the reaction Si2Cl6* → SiCl2SiCl3* + Cl* on Ni/Si-terminated NiSi(111) precovered with 1.9 acac per nm², 1.54 nm² cell, acac: acetylacetonate
functional: rev-vdW-DF2
transition-state Si–Cl bond length for the bond being broken: 2.12 Å
imaginary frequency of the transition state (magnitude, rigid slab): 73 cm⁻¹
net QTAIM charge on the adsorbate in the transition state: -0.36 e
zero-point vibrational energy correction to the forward reaction barrier: -0.02 eV